Calculations on Sc5IrIn4 [P4/mmm] (-0.5% biaxial strain in the (001) plane) with LAK yield a mean density of states in a window of roughly ±0.2 eV centred on E$_{F}$ of 0.771 states/eV per atom.
With SG4, we obtain for dinickel germanide [P-62m] (biaxial ε$_{∥}$ = -1%, (0001) plane) a mean density of states in a window of roughly ±0.2 eV centred on E$_{F}$ of 0.365 states/eV per atom.
Calculations on Sc$_{3}$Sb$_{2}$Te [P-3m1] (using the Y$_{3}$Sb$_{2}$Te cell parameters) with DFT (r2SCAN) yield a mean density of states in a window of roughly ±0.2 eV centred on E$_{F}$ of 0.468 states/eV per atom, a shear modulus (VRH average) of 26.48 GPa, a Young's modulus (Voigt–Reuss–Hill average) of 62.72 GPa, a C$_{11}$ of 70.16 GPa, a C$_{12}$ of 16.14 GPa and a C$_{13}$ of 14.22 GPa.
Calculations on CuTiTa [P4/nmm] with MGGAC yield a mean density of states in a window of roughly ±0.2 eV centred on E$_{F}$ of 0.728 states/eV per atom.
Calculations on Zr$_{6}$Si$_{2}$BC [C2/m] with SCAN yield a mean density of states in a window of roughly ±0.2 eV centred on E$_{F}$ of 0.626 states/eV per atom.
Calculations on IrSc$_{2}$Mg [P4/mmm] (biaxial ε$_{∥}$ = +0.5%, (110) plane) with vdW-DF-C09 yield a mean density of states in a window of roughly ±0.2 eV centred on E$_{F}$ of 0.610 states/eV per atom, a mean magnitude of the group velocity on the Fermi surface of 3.950 10⁵ m/s, an energy difference ΔE with respect to the unstrained lattice of 0.350 meV per atom and a ⟨σ$_{∥}$⟩ (tension positive) of 0.553 GPa.
Calculations on Y3GeC [Pm-3m] with rSCAN yield a mean density of states in a window of roughly ±0.2 eV centred on E$_{F}$ of 0.422 states/eV per atom.
With DFT (r2SCAN), we obtain for GaSn$_{2}$Ti$_{3}$Zr$_{3}$ [P-62m] a mean density of states in a window of roughly ±0.2 eV centred on E$_{F}$ of 0.742 states/eV per atom.
Calculations on PtMoTi$_{2}$ [P4/mmm] with GAM yield a mean density of states in a window of roughly ±0.2 eV centred on E$_{F}$ of 0.746 states/eV per atom and a mean magnitude of the group velocity on the Fermi surface of 3.385 10⁵ m/s.
Calculations on SnZrSSe$_{3}$ [Cm] (biaxial ε$_{∥}$ = +0.8%, (100) plane) with rVV10 yield a mean density of states in a window of roughly ±0.2 eV centred on E$_{F}$ of 0.282 states/eV per atom, an energy difference ΔE with respect to the unstrained lattice of 0.944 meV per atom and a ⟨σ$_{∥}$⟩ (tension positive) of 0.716 GPa.
Calculations on AlMoNb$_{2}$ [Fm-3m] with DFT (r2SCAN) yield a mean density of states in a window of roughly ±0.2 eV centred on E$_{F}$ of 1.028 states/eV per atom, a mean magnitude of the group velocity on the Fermi surface of 3.152 10⁵ m/s, a C$_{11}$ of 175.6 GPa, a C$_{12}$ of 191.9 GPa and a C$_{44}$ of 74.98 GPa.
Calculations on RhNiV$_{2}$ [Cmcm] (under uniaxial strain of +3% in the [100] direction) with SCAN+rVV10 yield a mean density of states in a window of roughly ±0.2 eV centred on E$_{F}$ of 0.998 states/eV per atom.
With SCAN, we obtain for Sb$_{4}$GaN$_{4}$As [I-4m2] (remark: doubtful) a mean density of states in a window of roughly ±0.2 eV centred on E$_{F}$ of 0.343 states/eV per atom.
Calculations on Ca5Pb4Al [P4/mmm] with r2SCAN+rVV10 yield a mean density of states in a window of roughly ±0.2 eV centred on E$_{F}$ of 0.359 states/eV per atom.
With rVV10, we obtain for Pd$_{2}$HfSe$_{6}$ [C2/m] (+2% equibiaxial strain in (010), other strain components zero) a mean density of states in a window of roughly ±0.2 eV centred on E$_{F}$ of 0.166 states/eV per atom, an energy difference ΔE with respect to the unstrained lattice of 4.255 meV per atom and a ⟨σ$_{∥}$⟩ (tension positive) of 1.386 GPa.
Calculations on Al$_{3}$Pt$_{2}$ [P-3m1] (+2.25% shear, axes [0001] and [1-100]) with DFT (r2SCAN) yield a mean density of states in a window of roughly ±0.2 eV centred on E$_{F}$ of 0.165 states/eV per atom, an energy difference ΔE with respect to the unstrained lattice of 2.167 meV per atom and a shear stress of 1.972 GPa.
Experimentally, MnS2 (Pa-3) has an ordered moment of 5 μB (for Mn, 4.2 K). Calculations on MnS2 [P-3m1] with DFT (LDA) yield a mean density of states in a window of roughly ±0.2 eV centred on E$_{F}$ of 0.743 states/eV per atom, a mean magnitude of the group velocity on the Fermi surface of 3.129 10⁵ m/s, a spin polarization near the Fermi level of -27.65 %, a maximum local spin moment of 2.240 Bohr magnetons, a magnetocrystalline anisotropy energy (positive for an easy axis) of -0.081 meV per atom and an E$_{MCA}$/V (easy axis positive) of -0.865 MJ/m³.
With DFT (LDA), we obtain for Pt3SSe2Te3 [P3m1] a mean density of states in a window of roughly ±0.2 eV centred on E$_{F}$ of 0.337 states/eV per atom.
Calculations on Al$_{4}$TlRh$_{5}$ [P4/mmm] with hybrid DFT (HSE06) yield a mean density of states in a window of roughly ±0.2 eV centred on E$_{F}$ of 0.216 states/eV per atom.
Calculations on Co$_{2}$Ir$_{3}$W [C2/m] with BEEF-vdW yield a mean density of states in a window of roughly ±0.2 eV centred on E$_{F}$ of 1.114 states/eV per atom, a spin polarization near the Fermi level of -26.36 % and a maximum local spin moment of 1.240 Bohr magnetons.
Calculations on Ag2Bi2SeS5 [Cm] (at 3 GPa) with DFT (PBEsol) (remark: doubtful: the average over energy may be far from the value at the Fermi level itself, and can even change the other way) yield a mean density of states in a window of roughly ±0.2 eV centred on E$_{F}$ of 0.422 states/eV per atom.
With hybrid DFT (HSE06), we obtain for plutonium monosilicide [Pm-3m] a mean density of states in a window of roughly ±0.2 eV centred on E$_{F}$ of 1.545 states/eV per atom, a spin polarization near the Fermi level of 67.58 %, a maximum local spin moment of 4.965 Bohr magnetons and a relative energy vs. the Pnma polymorph of 751.8 meV per atom.
Calculations on MnNiP [P4/nmm] with hybrid DFT (HSE06) yield a mean density of states in a window of roughly ±0.2 eV centred on E$_{F}$ of 0.358 states/eV per atom, a spin polarization near the Fermi level of 3.97 % and a maximum local spin moment of 3.550 Bohr magnetons.
Calculations on Al$_{4}$Ru$_{5}$Hf [P4/mmm] (at 5 gigapascals) with LAK yield a mean density of states in a window of roughly ±0.2 eV centred on E$_{F}$ of 0.671 states/eV per atom.
With optB88-vdW, we obtain for Al$_{3}$Ta$_{2}$ [Cmcm] a mean density of states in a window of roughly ±0.2 eV centred on E$_{F}$ of 0.563 states/eV per atom.
Calculations on KNp2Te6 [Immm] with WC yield a mean density of states in a window of roughly ±0.2 eV centred on E$_{F}$ of 1.933 states/eV per atom and a spin polarization near the Fermi level of 92.39 %.
Calculations on ZrHfI$_{4}$Cl$_{2}$ [C2] with optB88-vdW (remark: doubtful) yield a mean density of states in a window of roughly ±0.2 eV centred on E$_{F}$ of 0.502 states/eV per atom.
Calculations on Co$_{2}$Cr [Cmcm] (biaxial ε$_{∥}$ = -2%, (001) plane) with r2SCAN+rVV10 yield a mean density of states in a window of roughly ±0.2 eV centred on E$_{F}$ of 1.033 states/eV per atom, an energy difference ΔE with respect to the unstrained lattice of 16.99 meV per atom and a ⟨σ$_{∥}$⟩ (tension positive) of -14.02 GPa.
With DFT (r2SCAN), we obtain for FeLiP [P4/nmm] (at 1.5 gigapascals) a mean density of states in a window of roughly ±0.2 eV centred on E$_{F}$ of 0.480 states/eV per atom.
With rev-vdW-DF2, we obtain for WPtTe$_{4}$ [R-3m] a mean density of states in a window of roughly ±0.2 eV centred on E$_{F}$ of 0.474 states/eV per atom.
With rev-vdW-DF2, we obtain for CuCoRu$_{2}$Ti$_{4}$ [Amm2] a mean density of states in a window of roughly ±0.2 eV centred on E$_{F}$ of 0.765 states/eV per atom.
With DFT (r2SCAN), we obtain for B1 cadmium monoxide (+2% equibiaxial strain in (110), other strain components zero) a mean density of states in a window of roughly ±0.2 eV centred on E$_{F}$ of 0.060 states/eV per atom, an energy difference ΔE with respect to the unstrained lattice of 10.27 meV per atom and a ⟨σ$_{∥}$⟩ (tension positive) of 6.021 GPa.